{"compound": "copper vanadium selenide (CuV2Se4)", "space_group": "Fd-3m", "system": "in the CuCr2Se4 lattice", "method": "DFT (LDA)", "average distance from each atom to its closest neighbor [Å]": 2.331, "average V-site bond length (6 nearest neighbors) [Å]": 2.473}
{"compound": "manganese selenide (MnSe)", "system": "two-dimensional structure, in the FeSe lattice", "method": "DFT-PBE", "average distance from each atom to its closest neighbor [Å]": 2.387, "geometric thickness (center to center of the outermost atoms) [Å]": 3.042, "average Mn-site bond length (8 nearest neighbors) [Å]": 2.494}
{"compound": "WMoSSe3", "space_group": "P3m1", "system": "+3% biaxial strain in (0001), no Poisson relaxation", "method": "PBE+D3(BJ)", "average distance from each atom to its closest neighbor [Å]": 2.512, "minimum first-shell coordination distance d_min of Mo [Å]": 2.439, "maximum distance from Mo to its first-shell neighbors [Å]": 2.551}
{"compound": "cobalt nickel carbide (CoNiC2)", "space_group": "P4/mmm", "system": "in the CoNiB2 lattice", "method": "DFT (LDA)", "average distance from each atom to its closest neighbor [Å]": 2.116, "average C-site bond length (14 nearest neighbors) [Å]": 2.272}
{"compound": "copper gallium scandium oxide (Cu2GaScO4)", "space_group": "P-3m1", "system": "applied [11-20]–[0001] shear of +3.6%", "method": "DFT-PBEsol", "average distance from each atom to its closest neighbor [Å]": 1.884, "minimum first-shell coordination distance d_min of O [Å]": 1.821, "maximum distance from O to its first-shell neighbors [Å]": 2.036}
{"compound": "Sn4S3Se", "space_group": "Imm2", "system": "in the Pb4S3Se lattice", "method": "rev-vdW-DF2", "average distance from each atom to its closest neighbor [Å]": 2.625, "average Sn-site bond length (5 nearest neighbors) [Å]": 2.938}
{"compound": "Ti4B3C", "space_group": "Pm", "system": "+2.4% biaxial strain in the (001) plane, other dimensions held", "method": "DFT-PBE", "average distance from each atom to its closest neighbor [Å]": 2.070, "minimum first-shell coordination distance d_min of B [Å]": 1.787, "maximum distance from B to its first-shell neighbors [Å]": 1.806}
{"compound": "Ta-W compound Ta7W", "space_group": "Im-3m", "system": "+4.5% biaxial strain in (001), no Poisson relaxation", "method": "DFT-PBE", "average distance from each atom to its closest neighbor [Å]": 2.941, "minimum first-shell coordination distance d_min of Ta [Å]": 2.941, "maximum distance from Ta to its first-shell neighbors [Å]": 2.941}
{"compound": "Li2BaTa2O7", "space_group": "I4/mmm", "system": "+1.5% uniaxial strain along [110], other dimensions held", "method": "DFT-r2SCAN", "average distance from each atom to its closest neighbor [Å]": 2.054, "minimum first-shell coordination distance d_min of Ta [Å]": 1.863, "maximum distance from Ta to its first-shell neighbors [Å]": 2.153}
{"compound": "hafnium hydride (HfH2)", "space_group": "I4/mmm", "system": "in the TiH2 lattice", "method": "DFT-PBEsol", "average distance from each atom to its closest neighbor [Å]": 1.895, "average Hf-site bond length (8 nearest neighbors) [Å]": 1.895}
{"compound": "Ga4Se3S", "system": "two-dimensional structure, ε_biax = -1% in plane", "method": "DFT-PBEsol", "average distance from each atom to its closest neighbor [Å]": 2.399, "geometric thickness (center to center of the outermost atoms) [Å]": 4.896, "minimum first-shell coordination distance d_min of S [Å]": 2.352, "maximum distance from S to its first-shell neighbors [Å]": 2.352}
{"compound": "W2Se3S", "space_group": "Cm", "system": "+3% biaxial strain in (100), no Poisson relaxation", "method": "PBE+D3(BJ)", "average distance from each atom to its closest neighbor [Å]": 2.491, "minimum first-shell coordination distance d_min of Se [Å]": 2.551, "maximum distance from Se to its first-shell neighbors [Å]": 2.567}
{"compound": "Zn3S2Se", "space_group": "P3m1", "system": "+4.5% biaxial strain in the (0001) plane, other dimensions held", "method": "DFT-r2SCAN", "average distance from each atom to its closest neighbor [Å]": 2.402, "minimum first-shell coordination distance d_min of Se [Å]": 2.485, "maximum distance from Se to its first-shell neighbors [Å]": 2.489}
{"compound": "zirconium selenide (ZrSe2)", "system": "two-dimensional structure", "method": "DFT-PBE", "average distance from each atom to its closest neighbor [Å]": 2.706, "geometric thickness (center to center of the outermost atoms) [Å]": 3.167, "length of lattice vector a [Å]": 3.800, "average Zr-site bond length (6 nearest neighbors) [Å]": 2.706}
{"compound": "Co-Fe compound CoFe", "space_group": "Cmmm", "system": "-3% biaxial strain in (001), no Poisson relaxation", "method": "DFT-PBEsol", "average distance from each atom to its closest neighbor [Å]": 2.365, "minimum first-shell coordination distance d_min of Co [Å]": 2.365, "maximum distance from Co to its first-shell neighbors [Å]": 2.396}
{"compound": "Ag-Cd-Mg compound Ag2CdMg", "space_group": "Pmm2", "system": "in the Ag2CdTl lattice", "method": "DFT-PBE", "average distance from each atom to its closest neighbor [Å]": 3.012, "average Mg-site bond length (12 nearest neighbors) [Å]": 3.130}
{"compound": "Ta-Mo compound Ta6Mo", "space_group": "C2/m", "system": "under uniaxial strain of +3% in the [010] direction, other dimensions fixed", "method": "DFT-PBEsol", "average distance from each atom to its closest neighbor [Å]": 2.798, "minimum first-shell coordination distance d_min of Mo [Å]": 2.776, "maximum distance from Mo to its first-shell neighbors [Å]": 2.809}
{"compound": "indium gallium arsenide (In5GaAs6)", "space_group": "Cm", "system": "applied [001]–[010] shear of +1.5%", "method": "DFT-PBE", "average distance from each atom to its closest neighbor [Å]": 2.598, "minimum first-shell coordination distance d_min of In [Å]": 2.647, "maximum distance from In to its first-shell neighbors [Å]": 2.696}
{"compound": "BiFeO2S", "space_group": "P4mm", "system": "under uniaxial strain of +4.5% in the [110] direction, other dimensions fixed", "method": "DFT-PBE", "average distance from each atom to its closest neighbor [Å]": 2.157, "minimum first-shell coordination distance d_min of Bi [Å]": 2.378, "maximum distance from Bi to its first-shell neighbors [Å]": 2.379}
{"compound": "SiO2", "space_group": "Fddd", "system": "under uniaxial strain of +1% in the [100] direction, other dimensions fixed", "method": "DFT-PBEsol", "average distance from each atom to its closest neighbor [Å]": 1.619, "minimum first-shell coordination distance d_min of O [Å]": 1.614, "maximum distance from O to its first-shell neighbors [Å]": 1.630}
{"compound": "CdZn4S4Te", "space_group": "R3m", "system": "+2% biaxial strain in the (0001) plane, other dimensions held", "method": "DFT-PBE", "average distance from each atom to its closest neighbor [Å]": 2.430, "minimum first-shell coordination distance d_min of Zn [Å]": 2.363, "maximum distance from Zn to its first-shell neighbors [Å]": 2.682}
{"compound": "indium aluminum oxide (InAlO3)", "space_group": "C2/m", "system": "under uniaxial strain of +4.5% in the [001] direction, other dimensions fixed", "method": "DFT-PBEsol", "average distance from each atom to its closest neighbor [Å]": 1.872, "minimum first-shell coordination distance d_min of Al [Å]": 1.789, "maximum distance from Al to its first-shell neighbors [Å]": 1.839}
{"compound": "La-Cd compound LaCd4", "space_group": "I4/mmm", "system": "applied [100]–[001] shear of +1.8%", "method": "DFT-r2SCAN", "average distance from each atom to its closest neighbor [Å]": 2.929, "minimum first-shell coordination distance d_min of Cd [Å]": 2.735, "maximum distance from Cd to its first-shell neighbors [Å]": 3.239}
{"compound": "Ga4TeSe2S", "space_group": "P3m1", "system": "-3.6% biaxial strain in the (0001) plane, other dimensions held", "method": "PBE+D3(BJ)", "average distance from each atom to its closest neighbor [Å]": 2.434, "minimum first-shell coordination distance d_min of S [Å]": 2.365, "maximum distance from S to its first-shell neighbors [Å]": 2.365}
{"compound": "Fe-Pt-Ni compound Fe6PtNi", "space_group": "P4/mmm", "system": "under uniaxial strain of -1.5% in the [100] direction, other dimensions fixed", "method": "DFT-PBEsol", "average distance from each atom to its closest neighbor [Å]": 2.444, "minimum first-shell coordination distance d_min of Pt [Å]": 2.523, "maximum distance from Pt to its first-shell neighbors [Å]": 3.091}
{"compound": "GeInGaS4", "space_group": "I-4m2", "system": "in the GeBiGaS4 lattice", "method": "DFT-PBE", "average distance from each atom to its closest neighbor [Å]": 2.498, "average In-site bond length (6 nearest neighbors) [Å]": 2.674}
{"compound": "PdPtAsI", "system": "sheet, -1% biaxial strain in its plane", "method": "DFT-PBEsol", "average distance from each atom to its closest neighbor [Å]": 2.526, "geometric thickness (center to center of the outermost atoms) [Å]": 3.623, "minimum first-shell coordination distance d_min of As [Å]": 2.364, "maximum distance from As to its first-shell neighbors [Å]": 2.364}
{"compound": "CoAg", "space_group": "P-6m2", "system": "-3.6% uniaxial strain along [1-100], other dimensions held", "method": "DFT-PBEsol", "average distance from each atom to its closest neighbor [Å]": 2.597, "minimum first-shell coordination distance d_min of Ag [Å]": 2.597, "maximum distance from Ag to its first-shell neighbors [Å]": 2.711}
{"compound": "gold gallium sulfide (AuGaS2)", "space_group": "P-6m2", "system": "in the TlGaS2 lattice", "method": "PBE+D3(BJ)", "average distance from each atom to its closest neighbor [Å]": 2.353, "average Au-site bond length (4 nearest neighbors) [Å]": 2.462}
{"compound": "orthorhombic PdS2", "space_group": "Pbca", "system": "-1.5% biaxial strain in (001), no Poisson relaxation", "method": "rev-vdW-DF2", "average distance from each atom to its closest neighbor [Å]": 2.171, "minimum first-shell coordination distance d_min of S [Å]": 2.096, "maximum distance from S to its first-shell neighbors [Å]": 2.335}
{"compound": "vanadium sulfide (VS2)", "system": "two-dimensional structure, ε_biax = +3% in plane", "method": "DFT-PBE", "average distance from each atom to its closest neighbor [Å]": 2.400, "geometric thickness (center to center of the outermost atoms) [Å]": 2.946, "minimum first-shell coordination distance d_min of V [Å]": 2.400, "maximum distance from V to its first-shell neighbors [Å]": 2.400}
{"compound": "zirconium ruthenium nitride (ZrRuN2)", "space_group": "P-6m2", "system": "in the ZrTiN2 lattice", "method": "DFT-PBE", "average distance from each atom to its closest neighbor [Å]": 2.208, "average Ru-site bond length (6 nearest neighbors) [Å]": 2.198}